DFT (r2SCAN) run on BiCd2O6Sb (space group R-3, no. 148) finished: softest optical mode frequency at q = 0 (negative if unstable) = 71.15 cm^-1
optB88-vdW run on LuSbI6 (space group C2) finished: softest optical mode frequency at q = 0 (negative if unstable) = 35.62 cm^-1
rVV10 run on Hf2TiS4Se2 (space group P3m1), on the lattice of Hf2SnS4Se2 finished: theoretical band gap Eg = 0.33 eV
DFT (PBEsol) run on AsLa2P (space group R-3m, no. 166) finished: bulk modulus = 75 GPa